Simulation summary

PbNb5 [Cmmm, orthorhombic] was studied in DFT-HSE06 (remark: without LO-TO splitting), where its highest zone-center phonon equals 239 cm-1.